DFT results

r2SCAN gives Tb₃GaO₆ in Cmc2₁ a splitting of the top two valence bands of 0.11 eV.

r2SCAN gives Zr₂Pt₉Al in P4/mmm (remark: metallic, and in good metals electrons carry most of the heat) a bulk modulus divided by modulus of rigidity of 2.45, a longitudinal sound velocity of 4.66 km s⁻¹, a shear-wave speed cs of 2.39 km s⁻¹, an average sound velocity of 2.68 km s⁻¹, a Debye temperature TD of 318 K and a κ_min of 0.84 W/(m K).